First-principles data

crystal; symmetry; case; functional; remark; result
CdZnSe2; P3m1; -; DFT-PBEsol; -; "harmonic mean of the directional hole effective masses 0.195 m_e; isotropic shear modulus μ (Hill approximation) 19.66 GPa; VRH Young's modulus 52.85 GPa; elastic modulus C11 80.92 GPa; elastic modulus C12 44.14 GPa"
rhombohedral Zn₂BeMgS₄; No. 160; [11̄00] axis strained uniaxially by +2.4%; DFT-PBEsol; -; harmonic mean of the directional hole effective masses 0.513 m_e
monoclinic ordered Ge₁.₅Si₁.₅N₄; No. 5; under biaxial strain of +1.2% in the (010) plane; DFT-PBE; doubtful; "harmonic mean of the directional hole effective masses 1.436 m_e; strain energy per atom 2.910 meV per atom"
Ga2O3; Pbcn; +2.4% biaxial strain in the (001) plane; DFT-PBEsol; doubtful; harmonic mean of the directional hole effective masses 1.407 m_e